r2SCAN predicts that ordered Cs0.5Rb0.5LiZnO2 in C222 (uniaxial [001] strain of -1%) has a length of lattice vector a of 5.000 Å, a unit-cell edge length b of 11.78 Å, a unit-cell edge length c of 4.940 Å, a ρ_calc of 4.876 g/cm3, a mean nearest-neighbor separation of 2.227 Å and a shortest Cs nearest-neighbour distance of 3.188 Å.